amorphous Si₃N₄ bearing 4.3 NH₂ groups and 4.3 NH groups per square nanometer, N atom (bonded to 2 C and Sn, and to Si of the surface) of intact adsorbed Sn(NMe2)4, θ = 0.86 nm⁻²; PBEsol ΔSCF on r²SCAN+rVV10 geometries (remark: its lab check passed, but had no case like this; one small patch, and a learned potential made the glass; the surface is metastable, as it has a lower form; partly dissociated, with a bond stretched by over 18%; a bond of the surface opens); E_B(N 1s) (adsorbate-free surface E_vac = 0, calibrated to one experimental line): 403.67 eV; E_B(N 1s) − E_B(substrate N 1s): 2.50 eV